Computed values

DFT (PBEsol) run on La4Ni3O10 [I4/mmm] (remark: doubtful) finished: maximum local spin moment = 0.244 Bohr magnetons